GaYCCl2 (R3m) by rev-vdW-DF2 -> net magnetization 0.00 μB per atom